Simulation summary

Bi₂MnTe₄ (R3̄m), (0001) surface, outermost layer Te, subsurface Bi, from the bulk band edges by r²SCAN+rVV10 => IP 4.94 eV
HfTi₂Ni₄Sb₄ (I4̄2m), (110) surface, outermost layer Ni, subsurface Ti₂Sb₂, from the bulk band edges by DFT (r2SCAN) => IP 4.73 eV
orthorhombic YFeO3 (Pnma), (001) surface, ending in O over 2 O and Y, from the bulk band edges by r²SCAN+U => IP 5.48 eV
La2CuO4 (Cmce), (001) surface, ending in half a plane of O over O, from the bulk band edges by hybrid DFT (HSE06) => IP 5.58 eV
CuTi2O2(PO4)2 (P21/c), (001) surface, ending in Ti over O, from the bulk band edges by hybrid DFT (HSE06) => IP 6.86 eV
LiH₂PO₃ (Pna2₁), (010) surface, outermost layer H, subsurface H (out of Li₂H₂), PO, O, O, H, Li₂H (out of Li₂H₂) and O, from the bulk band edges by hybrid DFT (HSE06) => IP 7.65 eV
OsSbS (P2₁/c), (100) surface, outermost layer S, subsurface Os, from the bulk band edges by hybrid DFT (HSE06) => IP 5.37 eV
Ag2NiGaF7 (Imma), (011) surface, ending in F over 2 F, Ni2Ga (out of AgNi2Ga) and 2 F, from the bulk band edges by hybrid DFT (HSE06) => IP 7.74 eV
C₁₃H₁₃AgN₄O₃S (P1̄), (010) surface, outermost layer H, subsurface 2 H and C, from the bulk band edges by hybrid DFT (HSE06) => IP 5.68 eV
CaNbF₆ (C2/m), (100) surface, outermost layer F, subsurface CaNbF₄, from the bulk band edges by DFT (r2SCAN) => IP 4.60 eV
La₃AlCrS₇ (P2₁), (001) surface, outermost layer S, subsurface S and La, from the bulk band edges by hybrid DFT (HSE06) => IP 5.40 eV
RuMo₂S₄ (P1̄), (100) surface, outermost layer S, subsurface MoS, from the bulk band edges by hybrid DFT (HSE06) => IP 5.49 eV
LaInO3 (P63/mmc), (11-20) surface, ending in LaInO3 over LaInO3, from the bulk band edges by hybrid DFT (HSE06) => IP 6.22 eV
Cd2ZnSe3 (Imm2), (010) surface, ending in CdSe over ZnSe, from the bulk band edges by r²SCAN+rVV10 => IP 5.95 eV
Ba₂CaSnS₄ (P2/m), (101̄) surface, outermost layer S, subsurface BaSn, from the bulk band edges by hybrid DFT (HSE06) => IP 4.27 eV
Rb₂NaCoF₆ (Immm), (001) surface, outermost layer NaCoF₄, subsurface F, from the bulk band edges by r²SCAN+U => IP 7.69 eV